At the r²SCAN level, a Ga atom (neighbours O at 1.83, 1.84 and 1.91 Å; H at 1.73 Å; nearest metal Zn at 2.76 Å; 1.73 Å from the defect) at an O vacancy holding one H (charge 0; as H on metal; the missing O was bonded to 2 Ga and 1 Zn; nearest metals Ga at 1.8 Å, Ga at 2.0 Å, Zn at 2.4 Å, Ga at 3.6 Å and Ga at 3.7 Å) in non-crystalline Ga-Zn oxide of metal composition Ga:Zn = 1:1 (remark: a learned potential made the glass; this form is never the stable one in HSE06) shows a net s spin on the atom (in its PAW sphere) of 0.007 electrons, a net p spin on the atom (in its PAW sphere) of 0.018 electrons and a net d spin on the atom (in its PAW sphere) of 0.017 electrons.
According to LAK on r2SCAN geometries, a Zn atom (neighbours O at 1.89, 1.89, 2.15 and 2.32 Å; nearest metal Ga at 2.79 Å; 4.29 Å from the defect) at an O vacancy (charge +1; the missing O was bonded to 1 In and 2 Ga; nearest metals Ga at 1.7 Å, Ga at 2.2 Å, In at 2.5 Å, Ga at 3.1 Å and Ga at 3.4 Å) in amorphous In-Ga-Zn oxide (In:Ga:Zn = 1:4:1) (remark: a learned potential made the glass; this form is never the stable one in HSE06) has a net s spin on the atom (in its PAW sphere) of 0.003 electrons, a net p spin on the atom (in its PAW sphere) of 0.001 electrons and a net d spin on the atom (in its PAW sphere) of 0.001 electrons.
At the r²SCAN level, an O atom (neighbours Zn at 1.86 Å (which has 3 O), Zn at 1.92 Å (4 O), In at 2.11 Å (5 O); 3.58 Å from the defect) at an O vacancy (charge +1; the missing O was bonded to 2 Ga and 1 Zn; nearest metals Ga at 1.8 Å, Ga at 1.8 Å, Zn at 2.1 Å, Zn at 2.9 Å and Zn at 3.6 Å) in a-InGaZnO4 (low density, 5.24 g/cc) (remark: a learned potential made the glass; the structure isn't a minimum in HSE06; this form is never the stable one in HSE06) shows a net s spin on the atom (in its PAW sphere) of 0.004 electrons and a net p spin on the atom (in its PAW sphere) of 0.061 electrons.
According to HSE06 on r2SCAN geometries, an In atom (neighbours O at 2.11, 2.14, 2.16, 2.20, 2.22 and 2.40 Å; nearest metal In at 3.16 Å; 2.77 Å from the defect) at interstitial H (charge 0; as H on metal; nearest metals Zn at 1.7 Å, In at 2.7 Å, In at 2.7 Å, In at 2.8 Å and In at 3.0 Å) in amorphous In-Ga-Zn-O (In:Ga:Zn = 4:1:1) (remark: a learned potential made the glass; this form is never the stable one in HSE06) has a net s spin on the atom (in its PAW sphere) of -0.002 electrons, a net p spin on the atom (in its PAW sphere) of -0.002 electrons and a net d spin on the atom (in its PAW sphere) of 0.001 electrons.
According to HSE06 on r2SCAN geometries, an O atom (neighbours Ga at 1.86 Å (which has 3 O), Zn at 2.02 Å (4 O), Zn at 2.10 Å (4 O), Zn at 2.16 Å (5 O); 3.2 Å from the defect) at an O vacancy (charge +1; the missing O was bonded to 1 Ga and 2 Zn; nearest metals Zn at 1.6 Å, Ga at 1.8 Å, Zn at 2.4 Å, Zn at 2.6 Å and Ga at 2.8 Å) in amorphous In-Ga-Zn oxide (In:Ga:Zn = 1:3:6) (remark: a learned potential made the glass; this form is never the stable one in HSE06) has a net s spin on the atom (in its PAW sphere) of 0.004 electrons and a net p spin on the atom (in its PAW sphere) of 0.056 electrons.
According to LAK on r2SCAN geometries, an H atom (nearest O at 1.005 and 2.96 Å; its O has Ga at 1.89 Å (which has 4 O), Ga at 2.05 Å (5 O)) at interstitial H (charge 0; as a hydroxyl; nearest metals Ga at 2.1 Å, Ga at 2.4 Å, Ga at 2.6 Å, Ga at 2.9 Å and Ga at 3.4 Å) in amorphous Ga2O3 (remark: a learned potential made the glass; this form is never the stable one in HSE06) has a net s spin on the atom (in its PAW sphere) of -0.002 electrons.
At the LAK on r2SCAN geometries level, an In atom (neighbours O at 2.10, 2.18, 2.21 and 2.21 Å; nearest metal In at 3.06 Å; 1.88 Å from the defect) with the most spin in its sphere at an O vacancy holding one H (charge 0; as H on metal; the missing O was bonded to 3 In; nearest metals In at 1.9 Å, In at 2.1 Å, In at 2.5 Å, Zn at 2.6 Å and In at 3.6 Å) in amorphous In-Ga-Zn-O (In:Ga:Zn = 3:1:1) (remark: a learned potential made the glass; this form is never the stable one in HSE06) shows a net s spin on the atom (in its PAW sphere) of 0.088 electrons, a net p spin on the atom (in its PAW sphere) of 0.089 electrons and a net d spin on the atom (in its PAW sphere) of 0.003 electrons.
According to LAK on r2SCAN geometries, an O atom (neighbours Zn at 2.00 Å (which has 5 O), Zn at 2.00 Å (4 O), Zn at 2.07 Å (4 O), In at 2.12 Å (3 O); 4.07 Å from the defect) at an O vacancy holding one H (charge 0; as H on metal; the missing O was bonded to 2 In and 2 Zn; nearest metals Zn at 1.9 Å, Zn at 2.1 Å, In at 2.1 Å, In at 2.3 Å and In at 3.7 Å) in amorphous In-Ga-Zn-O (In:Ga:Zn = 5:1:6) (remark: a learned potential made the glass; this form is never the stable one in HSE06) has a net s spin on the atom (in its PAW sphere) of 0.003 electrons and a net p spin on the atom (in its PAW sphere) of 0.072 electrons.